Formula, Case, Method, Remark, Ruthenium 3d5/2 electron binding energy below the Fermi level after calibration against a single experimental peak [eV], Ru 3d5/2 binding energy shift relative to the substrate peak [eV], ΔBE_initial(Ru 3d5/2) vs. substrate peak [eV], Core-hole screening contribution to the Ru 3d5/2 BE shift relative to the substrate signal [eV]
adsorbate-free Ru(0001), "surface Ru atom (bonded to 9 Ru, and to Cl and Mo of the adsorbate; level with the adsorbate-free surface's top heavy atom; one of 2 alike) beside the adsorbed product of the step MoCl4* → MoCl3* + Cl* (earlier: MoCl5 dissociates at its bond to Cl), at a coverage of 0.99/nm²", r²SCAN ΔSCF on r²SCAN+rVV10 geometries, "its lab check passed, but had no case like this; the product may have lower forms", 279.58, -0.41, -0.36, -0.05